Simulation summary

ScIr2Ga (space group Fm-3m) was studied in DFT-r2SCAN, where its electrons per atom (filled shells, Ga 4p) equals 2.4 and its band centre from the Fermi level (filled shells, Ga 4p) equals -4.59 eV. Ba2RhAg (space group No. 11) was studied in DFT-r2SCAN, where its elastic constant (C46) equals -0.5 GPa.